Crystal & Case & Method & Remark & Result \\
\hline
Co(CO)2 on Al/Co-terminated CoAl(110) in the presence of preadsorbed Al(CH3) (6.6 × 10¹⁴ cm⁻²) & surface cell area 0.91 nm² & optB88-vdW//rev-vdW-DF2 & the same calculation in rev-vdW-DF2 missed its lab check on clean surfaces; the layer rearranges into a higher form than its reference, and a lower one may exist; an adsorbed state may be short-lived; a ligand is bound by another atom than usual & change in adsorption energy from the clean surface (positive if weaker) 0.22 eV \\
initially bare amorphous HfO2, then modified (O replaced by 2 Br: 0.8 per nm²) & recoil ejection of Hf from the surface, kick along the outward normal to the Hf atom, which has 5 Hf-O and 1 Hf-Br bonds to the surface and lies 1.65 Å below the highest atom, 1.19 nm² cell at 0 K & r²SCAN molecular dynamics & not checked against measurements; it probably comes clear as an ion, and the cost of making it neutral is counted; it passes close to another atom; a learned potential made the glass & threshold recoil energy (at which the Hf leaves as HfBrO2) 18.7 eV \\